Computed values

We ran r2SCAN on the (0001) face of Fe4PdRe3 (P-6m2) and found that its surface energy γ is 2.43 J/m².
We ran r2SCAN on the (010) face of orthorhombic indium orthovanadate and found that its surface energy γ is 0.87 J/m².